{"formula": "(001) lithium triniobate surface", "sg": "P2_1/c", "case": "terminated by O over O", "xc": "r²SCAN", "specific surface energy [J/m^2]": 0.74}
{"formula": "(101) CuAuSn surface", "sg": "I4/mmm", "case": "terminated by a half layer of Cu over Au", "xc": "r²SCAN", "specific surface energy [J/m^2]": 0.92}
{"formula": "(10-11) epsilon-titanium monoxide surface", "case": "terminated by O over Ti", "xc": "r²SCAN", "specific surface energy [J/m^2]": 1.73}
{"formula": "(001) Ba2Pd2Ga3 surface", "sg": "C2/m", "case": "terminated by Ga over Ba", "xc": "r²SCAN", "specific surface energy [J/m^2]": 0.66}
{"formula": "MgB4O7", "sg": "Cmcm", "case": "(110) surface, ending in BO over 3 O", "xc": "r²SCAN", "specific surface energy [J/m^2]": 0.65}
{"formula": "(11-20) EuBN2 surface", "sg": "R-3c", "case": "terminated by N over 2 Eu", "xc": "r²SCAN", "specific surface energy [J/m^2]": 1.62}
{"formula": "Eu2GeB2O8", "sg": "Pbcn", "case": "(110) surface, ending in O (out of GeO2) over GeO (out of GeO2) and BO", "xc": "r²SCAN", "specific surface energy [J/m^2]": 1.08}
{"formula": "(001) ErCoSi surface", "sg": "Pnma", "case": "terminated by Er over Si", "xc": "r²SCAN", "specific surface energy [J/m^2]": 1.89}
{"formula": "(011) CsAuTe surface", "sg": "Pmma", "case": "terminated by Te over Cs", "xc": "r2SCAN+rVV10", "specific surface energy [J/m^2]": 0.29}
{"formula": "MgPt5P", "sg": "P4/mmm", "case": "(001) surface, ending in half a plane of P over 2 Pt", "xc": "r²SCAN", "specific surface energy [J/m^2]": 1.39}
{"formula": "(100) Ca2Fe(PO4)2·4H2O surface", "sg": "P-1", "case": "terminated by O over H", "xc": "r2SCAN+U", "specific surface energy [J/m^2]": 0.53}
{"formula": "(100) manganese(III) hydrogen pyrophosphate surface", "sg": "P2_1/c", "case": "terminated by Mn over a half layer of O, a half layer of O and PO", "xc": "r2SCAN+U", "specific surface energy [J/m^2]": 0.52}
{"formula": "(100) YZr2F11 surface", "sg": "Ibam", "case": "terminated by F (out of ZrF) over 2 F, Zr (out of ZrF) and 2 F", "xc": "r²SCAN", "specific surface energy [J/m^2]": 0.61}
{"formula": "KLaTiO4", "sg": "P4/nmm", "case": "(001) surface, ending in K over O", "xc": "r²SCAN", "specific surface energy [J/m^2]": 0.21}
{"formula": "(110) NaCl-type tin arsenide surface", "case": "terminated by a half layer of SnAs over SnAs", "xc": "r²SCAN", "specific surface energy [J/m^2]": 0.54}
{"formula": "(0001) palmierite-type strontium orthovanadate surface", "case": "terminated by Sr over 3 O", "xc": "r²SCAN", "specific surface energy [J/m^2]": 0.80}
{"formula": "Ga2Al3O8", "sg": "C2/m", "case": "(110) surface, ending in O over O and Ga", "xc": "r²SCAN", "specific surface energy [J/m^2]": 1.63}
{"formula": "(101) Pd2Ag surface", "sg": "I4/mmm", "case": "terminated by Pd over Ag", "xc": "r²SCAN", "specific surface energy [J/m^2]": 1.50}
{"formula": "Mg4CdTe5", "sg": "P3m1", "case": "(11-20) surface, ending in Mg4CdTe5 over Mg4CdTe5", "xc": "r2SCAN+rVV10", "specific surface energy [J/m^2]": 0.42}
{"formula": "(001) LaCrSe3 surface", "sg": "Pnma", "case": "terminated by Se over La", "xc": "r²SCAN", "specific surface energy [J/m^2]": 0.70}
{"formula": "(100) rubidium hypophosphite surface", "sg": "Pnma", "case": "terminated by H over RbPO2", "xc": "r²SCAN", "specific surface energy [J/m^2]": 0.20}
{"formula": "BaCu2P4", "sg": "Fddd", "case": "(001) surface, ending in half a plane of Ba over 2 P", "xc": "r²SCAN", "specific surface energy [J/m^2]": 0.84}
{"formula": "(-111) Ni7PtSi8 surface", "sg": "P-1", "case": "terminated by 2 Si over 2 Ni and Ni2Si2", "xc": "r²SCAN", "specific surface energy [J/m^2]": 1.67}
{"formula": "(100) bismuth copper oxyselenide surface", "sg": "P4/nmm", "case": "terminated by BiCuOSe over BiCuOSe", "xc": "r²SCAN", "specific surface energy [J/m^2]": 0.50}